bixbyite indium(III) oxide, O-H pair (O_i–H_i), total magnetization (μB): 1 for q = +2, 0 for q = +1, metastable minimum for q = +2 | DD-r2SCAN (remark: the pair isn't bound at some charges; from an extrapolated curve; such values missed their lab check) | ΔE_rel at q = +2, initial geometry q = +1: 1.24 eV | SHR in charge state +2, from the geometry of charge state +1: 33
ordered Hf0.5Zr0.5O2 (space group Pc, no. 7), Sb dopant on a Hf site (Sb_Hf), net magnetization 0 μB (q = +1), 1 μB (q = 0) | HSE06 hybrid DFT (remark: one charge is never the lowest (negative U); such values missed their lab check) | ΔE_rel at q = +1, initial geometry q = 0: 1.48 eV | SHR in charge state +1, from the geometry of charge state 0: 32 | effective phonon energy ħΩ in charge state +1, along the +1/0 configuration coordinate: 41 meV | ΔE_rel at q = 0, initial geometry q = +1: 1.52 eV | SHR in charge state 0, from the geometry of charge state +1: 38 | effective phonon energy ħΩ in charge state 0, along the +1/0 configuration coordinate: 36 meV